When Ta(Y) in cubic Zn4PdY (F-43m) (1 in 4) is calculated with DFT-HSE06, the substitution energy E_sub is 2.02 eV. When hexagonal Nb3S4 (P63/m) is calculated with WC, the electronic DOS in a window of about ±0.4 eV centered on the Fermi energy is 0.402 states/eV per atom. When the (101) face of tetragonal RhNb2 (I4/mcm) (8.0 Å film) is calculated with HISS, the work function Φ is 4.30 eV. We ran HISS on a neutral In interstitial in RhIn2S4 (Imma) (28-atom cell) and found that its electronic DOS in a window of about ±0.4 eV centered on the Fermi energy is 0.128 states/eV per atom. We ran PET-OMat-S (machine-learned potential) on orthorhombic GaAl5In2Sb2As6 (Fmm2) and found that its VRH shear modulus G is 31.62 GPa, its VRH-averaged elastic modulus E is 79.86 GPa, its maximum zone-centre phonon frequency ω_max of the modelled cell is 349.1 1/cm, its energy relative to the composition-weighted average of InAl3SbAs3 and InGa3SbAs3 in their Pmm2 forms is -2.888 meV/atom, its Poisson's ratio (Voigt–Reuss–Hill average) is 0.263 and its Vickers hardness (empirical model) is 4.774 GPa. We ran DFT-r2SCAN on the (10-11) surface of RhCo2Al4 (R-3m) (10.4 Å film) and found that its theoretical bandgap energy is 0.00 eV. When triclinic Ge15C (P1) is calculated with HISS, the electronic DOS in a window of about ±0.4 eV centered on the Fermi energy is 0.023 states/eV per atom. We ran SCAN on the (11-20) face of rhombohedral PbHgO3 (R-3) (8.7 Å film) (remark: doubtful: it includes the strain energy of another functional's geometry) and found that its surface energy is 0.86 J/m^2. When the (110) face of cubic ZnPtHfMg (F-43m) (9.1 Å film) is calculated with SCAN+rVV10 (remark: doubtful: it includes the strain energy of another functional's geometry), the surface energy is 1.81 J/m^2. We ran DFT-r2SCAN on a neutral Ir-on-Ti antisite in TiTaIr2 (P4/mmm) (32-atom cell) and found that its electronic DOS in a window of about ±0.4 eV centered on the Fermi energy is 0.517 states/eV per atom. When monoclinic Ge4Sn4SeS3Te4 (Pm) is calculated with DFT-PBEsol, the cell volume per atom is 25.4 Å³/atom. We ran DFT-PBEsol on Cr(Cu) (site 1 of 2) in monoclinic Cu2SiS3 (Cc) (8.33% Cr) and found that its net spin magnetisation per cell is 5 μB and its maximum site-projected spin moment is 3.577 μB.